DFT results

an isolated pair of neutral C and Hg atoms, lowest electronic state found, relative to the separate atoms | scalar-relativistic PBE0 (remark: not checked against measurements) | E_int at R = 1.8 Å -0.094 eV | E_int at R = 2 Å -0.727 eV
two-atom system of uncharged Ca and Sb in free space, zero of energy at infinitely separated atoms, lowest electronic state obtained | scalar-relativistic LDA (remark: not checked against measurements) | E_int at R = 0.6 Å 1017.7 eV | E_int at R = 0.7 Å 598.4 eV | E_int at R = 0.8 Å 373.7 eV | E_int at R = 0.9 Å 245.4 eV | E_int at R = 1 Å 166.4 eV | E_int at R = 1.1 Å 113.6 eV
two-atom system of uncharged Be and Hf in free space, zero of energy at infinitely separated atoms, lowest electronic state obtained | scalar-relativistic PBE0 (remark: not checked against measurements) | E_int at R = 0.15 Å 8586.6 eV | E_int at R = 0.2 Å 4738.4 eV | E_int at R = 0.25 Å 2866.8 eV | E_int at R = 0.3 Å 1864.1 eV | E_int at R = 0.35 Å 1269.2 eV | E_int at R = 0.4 Å 887.5 eV
an isolated pair of neutral Ar and Ti atoms, lowest electronic state found, relative to the separate atoms | scalar-relativistic r2SCAN (remark: not checked against measurements; r2SCAN's free Ti atom has a configuration that isn't the lowest in CCSD(T)) | E_int at R = 2.4 Å 0.344 eV | E_int at R = 2.6 Å 0.147 eV | E_int at R = 2.8 Å 0.061 eV | E_int at R = 3 Å 0.021 eV
isolated system of two neutral aluminum atoms, zero of energy at infinitely separated atoms, lowest electronic state obtained | scalar-relativistic MP2 (remark: not checked against measurements) | E_int at R = 1.4 Å 12.70 eV | E_int at R = 1.5 Å 8.824 eV | E_int at R = 1.6 Å 5.837 eV | E_int at R = 1.8 Å 1.900 eV | E_int at R = 2 Å -0.142 eV | E_int at R = 2.2 Å -1.047 eV
two-atom system of uncharged Ar and Xe in free space, zero of energy at infinitely separated atoms, lowest electronic state obtained | scalar-relativistic ωB97M-V (remark: the same calculation in r2SCAN missed its lab check on noble gases' repulsion below 80 eV) | E_int at R = 3.25 Å 0.120 eV | E_int at R = 3.5 Å 0.029 eV | E_int at R = 3.75 Å -0.003 eV
two-atom system of uncharged C and Mg in free space, zero of energy at infinitely separated atoms, lowest electronic state obtained | scalar-relativistic LDA (remark: not checked against measurements) | E_int at R = 1.3 Å 6.584 eV | E_int at R = 1.4 Å 3.561 eV | E_int at R = 1.5 Å 1.286 eV | E_int at R = 1.6 Å -0.223 eV | E_int at R = 1.8 Å -1.756 eV | E_int at R = 2 Å -2.198 eV
two-atom system of uncharged B and K in free space, zero of energy at infinitely separated atoms, lowest electronic state obtained | scalar-relativistic PBE0 (remark: not checked against measurements) | E_int at R = 2.2 Å -0.478 eV